KNa$_3$HgO$_3$ in P4/nmm was studied in r2SCAN meta-GGA, where its heat of formation equals -1.24 eV atom⁻¹.
Within r2SCAN+rVV10, the (001) surface of MgCl2 in P42/nmc is found to have a surface energy of 0.10 J m⁻².
Within r2SCAN meta-GGA, KVO$_3$ in Pbcm is found to have a net magnetization of 0.00 μB per atom.
P on S's site in LiGaS2 in Pna21 was studied in the study of a defect (r2SCAN+rVV10, against HSE06's band edges), where its ΔE$_f$ of the defect at midgap under optimal growth conditions for its formation equals 1.35 eV.
Si: silicon with 3 Si added, structure 8e9534 was studied in r2SCAN meta-GGA, where its ΔE vs. initial structure equals -0.70 eV.
ZrIn$_3$(110) surface in I4/mmm was studied in r2SCAN+rVV10, where its E$_{vac}$ − E$_F$ equals 4.10 eV.
Within DFT (PBE), TiPS in Immm is found to have a crystal density of 3.97 g/cm3, a ΔE vs. competing phases of 11 meV per atom, an E$_{coh}$ of 5.02 eV atom⁻¹ and a density of states at the Fermi energy of 0.13 per eV per atom.
Pt3In/Re/Pd(111) at +1.2% strain, 150 °C was studied in VASP (RPBE), where its ε$_d$ − E$_F$ equals -2.56 eV, its min. ΔE$_{ex}$ with the 2nd layer equals 0.41 eV, its E$_{ads}$(CO) equals -0.872 eV, its ν(M–CO) of atop CO equals 436 1/cm and its stretching frequency ν(C–O) for top-site CO equals 2048 1/cm.
Pb$_2$HgO$_2$Cl$_2$ in C2/m was studied in r2SCAN meta-GGA, where its r2SCAN high-frequency relative permittivity equals 4.96.
Within VASP (PBEsol), GaAs–32% AlAs solid solution with 10^19.5 cm⁻³ Be doping, grown at 900 °C (anion share 0.5) is found to have a log₁₀ of the valence-band hole concentration in cm⁻³ of 19.50, a log₁₀(compensating charge density/cm⁻³) of 14.37, a log₁₀ solid solubility (cm⁻³) of 20.59 and a dopant supersaturation of -0.521 eV.
Cd–P in GaN was studied in HSE06 with charge correction, and PBE+U band edges corrected to HSE06, where its defect level (VBM = 0) equals 1.342 eV and its energy of the luminescence band equals 1.73 eV.
NiPdIn$_2$(110) surface in Fm$\bar{3}$m (no spin) was studied in r2SCAN+rVV10, where its surface energy equals 1.17 J m⁻².
Within r2SCAN meta-GGA, Ba$_2$Mg(BO$_3$)$_2$ in R$\bar{3}$m is found to have a heat of formation of -3.02 eV atom⁻¹.
LaScS$_3$ in Pnma was studied in r2SCAN meta-GGA, where its average volume per atom equals 22.9 Å³ per atom.
Within r2SCAN meta-GGA, PtB2S2 in P21/c is found to have a net magnetization of 0.00 μB per atom.
Within DFT (PBE), Ca$_2$Au$_2$Pb(110) surface in P4/mbm is found to have a surface energy of 0.71 J m⁻².
Within r2SCAN meta-GGA, ScMg3 in P63/mmc is found to have a net magnetization of 0.00 μB per atom.
PrZr$_2$F$_{11}$ in Ibam was studied in r2SCAN meta-GGA, where its self-trapped hole (STH) level above E$_v$ equals 4.71 eV and its energy gain upon hole self-trapping equals 1.96 eV.
Within r2SCAN+rVV10, TlBaOBr in P2$_1$/m is found to have a crystal density of 6.64 g/cm3, a ΔE vs. competing phases of 24 meV per atom and an E$_{coh}$ of 4.16 eV atom⁻¹.
Na$_3$TaO$_4$ in C2/c was studied in r2SCAN meta-GGA, where its energy gain on self-trapping of an excess electron equals 0.93 eV, its energy of the self-trapped electron level below the conduction band edge equals 2.26 eV and its E$_{CBM}$ − E$_{level}$ for an electron self-trapped on tantalum equals 2.26 eV.
Within HSE06 hybrid DFT, NdPO4 in P21/c (remark: 4f levels left out) is found to have a theoretical smallest valence-to-conduction band separation at the same k-point of 7.54 eV.
KSc$_2$F$_7$ in C2/m was studied in r2SCAN+rVV10, where its heat of formation equals -4.10 eV atom⁻¹.
Within r2SCAN meta-GGA, SrIr$_2$Si$_2$ in I4/mmm is found to have a theoretical band gap E$_g$ of 0.00 eV.
LiAlS$_2$ in P3m1 was studied in r2SCAN meta-GGA, where its heat of formation equals -1.37 eV atom⁻¹.